First-principles data

- amorphous SiO$_2$ with a surface OH density of 4.1 nm⁻², band of the O-H stretch of hydrogen-bonded OH bonded to Si (the higher in wavenumber of 2 such; one mode per cell) at the reacting site before the step O-H* + O-Hf(OH)3* → (O)2Hf(OH)2* + H2O (earlier: HfCl4 binds at O-H and loses Cl as HCl, then H2O replaces the grafted group's Cl with OH, releasing HCl (three times)), in-plane cell area of 1.5 nm²: r2SCAN+rVV10 (remark: one small patch, and a learned potential made the glass) average length of the stretching bonds 0.975 Å, bond-projected interatomic force constant in Cartesian coordinates 43.9 eV/Å², H···O H-bond distance 1.91 Å